DFT results

- SrGa2Si2O8 [P21/c]: r2SCAN meta-GGA highest phonon frequency 1075 cm-1, highest longitudinal phonon frequency at gamma 1075 cm-1, mean phonon frequency 451 cm-1, Debye temperature of the mean phonon frequency 864 K, widest phonon gap 181 cm-1, zero point energy 83.8 meV/atom
- copper niobium oxide Cu3Nb2O8 [P-1], at 600 K: r2SCAN meta-GGA median speed (heat carriers along the best direction) 2.2 km/s, median lifetime (heat carriers along the best direction) 5.1 ps
- molybdomenite (PbSeO3), electron carriers: r2SCAN + spin-orbit coupling Seebeck coefficient at 600 K (doping 1e+18 per cm³) -554 μV/K, Seebeck coefficient at 600 K (doping 1e+19 per cm³) -357 μV/K, Seebeck coefficient at 600 K (doping 1e+20 per cm³) -175 μV/K, Seebeck coefficient at 600 K (doping 1e+21 per cm³) -79 μV/K
- neodymium gold germanide NdAuGe [P63mc]: r2SCAN meta-GGA highest mode slope 3.2 cm-1/GPa, highest mode Gruneisen parameter 1.46, least Gruneisen parameter of modes from 50 cm-1 1.12, bulk modulus 86 GPa
- Ru2SeS3 [P21]: r2SCAN meta-GGA elastic constant (C44) 98.0 GPa, elastic constant (C55) 97.9 GPa, elastic constant (C66) 97.5 GPa, elastic constant (C15) -3.7 GPa, elastic constant (C25) -1.8 GPa, elastic constant (C35) -6.6 GPa
- Sr6Cu(CN2)2N3 [P21/c], electron carriers: r2SCAN + spin-orbit coupling highest power factor over relaxation time (300 K) 7.9 ×10¹⁰ W/(m K² s), highest power factor over relaxation time (600 K) 19 ×10¹⁰ W/(m K² s), highest power factor over relaxation time (900 K) 30 ×10¹⁰ W/(m K² s)
- lanthanum manganese titanium sulfide La2MnTiS6 [P21/c]: r2SCAN meta-GGA vibrational free energy (50 K) 34 meV/atom, vibrational free energy (100 K) 30 meV/atom, vibrational free energy (200 K) 13 meV/atom, vibrational free energy (298 K) -16 meV/atom, vibrational free energy (600 K) -145 meV/atom, vibrational free energy (1000 K) -375 meV/atom
- BaYAgTe2S [Cmcm]: r2SCAN+rVV10 formation energy -1.63 eV per atom